Simulation summary

Crystal & Symmetry & Functional & Density of states within about 0.2 eV of the Fermi level [states/eV per atom] \\
\hline
PdIrCa & Imma & r²SCAN+rVV10 & 0.508 \\